Computed values

AlNaO2 [I-42d, #122] by r2SCAN meta-GGA -> ε∞ 2.52, frequency of the lowest-lying optical mode 142 cm^-1, highest phonon frequency at Γ with the non-analytical term correction 917 cm^-1, inverse effective dielectric constant (1/ε∞ − 1/ε_0) 0.245
K2Dy3O10B3 [Cm, #8] by r2SCAN meta-GGA -> ε∞ 3.10, lowest Γ-point optical vibrational wavenumber 48 cm^-1, highest phonon frequency at Γ with the non-analytical term correction 1435 cm^-1